DFT results

- CoMn (R-3m): PET-OMat-S (machine-learned potential) V/N 10.4 A^3/atom
- face-centered cubic Li(110) surface, d<sub>slab</sub> = 6.1 Å: r2SCAN work function 2.99 eV [experiment: Li (phase not stated): work function 2.9 eV (polycrystal, not well substantiated, field emission)]